Calculated properties

Q: What does PET-MAD-S 1.6 (machine-learned potential) give for Be$_{2}$CdN$_{2}$ (P-3m1)?
A: The lowest q = 0 optical phonon frequency ν$_{opt}$ (minus sign if imaginary) is 140.6 cm⁻¹.

Task: estimate the DFT-PBE result for zinc germanium nitride (ZnGeN$_{2}$) (R3m).
Answer: lowest q = 0 optical phonon frequency ν$_{opt}$ (minus sign if imaginary) 119.6 cm⁻¹

Task: estimate the PBE+D3(BJ) result for palladium diarsenide (PdAs$_{2}$) (I4/mmm).
Answer: lowest q = 0 optical phonon frequency ν$_{opt}$ (minus sign if imaginary) 23.57 cm⁻¹

Task: estimate the LDA+U result for marcasite-type iron diselenide.
Answer: lowest q = 0 optical phonon frequency ν$_{opt}$ (minus sign if imaginary) 145.3 cm⁻¹

Q: What does DFT-r2SCAN give for antiperovskite PbCa$_{3}$O (uniaxial strain ε = -1% along [110])?
A: The lowest q = 0 optical phonon frequency ν$_{opt}$ (minus sign if imaginary) is 95.82 cm⁻¹.

Q: What does DFT (LDA) give for ZnCdSSe (P3m1)?
A: The lowest q = 0 optical phonon frequency ν$_{opt}$ (minus sign if imaginary) is 28.82 cm⁻¹.

Task: estimate the MACE-MPA-0 (machine-learned potential) result for CoFe$_{2}$MnGe$_{2}$ (P3m1).
Answer: lowest q = 0 optical phonon frequency ν$_{opt}$ (minus sign if imaginary) 123.5 cm⁻¹

Q: What does PET-OMat-S (machine-learned potential) give for TaSiGe$_{2}$ (P-4m2)?
A: The lowest q = 0 optical phonon frequency ν$_{opt}$ (minus sign if imaginary) is 45.41 cm⁻¹.

Task: estimate the PET-OMAD-S (machine-learned potential) result for ordered Si$_{0.125}$Ge$_{0.875}$ (P3m1) (uniaxial strain ε = -4.5% along [0001]).
Answer: lowest q = 0 optical phonon frequency ν$_{opt}$ (minus sign if imaginary) 50.28 cm⁻¹

Task: estimate the DFT-PBEsol result for GaCuSTe (R3m) (uniaxial strain ε = -1% along [0001]).
Answer: lowest q = 0 optical phonon frequency ν$_{opt}$ (minus sign if imaginary) 44.63 cm⁻¹

Task: estimate the DFT-PBEsol result for TaSiC$_{2}$ (P3m1).
Answer: lowest q = 0 optical phonon frequency ν$_{opt}$ (minus sign if imaginary) 58.20 cm⁻¹

Q: What does SevenNet-0 (machine-learned potential) give for Pb3Ge3STe5 (Pmmm)?
A: The lowest q = 0 optical phonon frequency ν$_{opt}$ (minus sign if imaginary) is -149.5 cm⁻¹.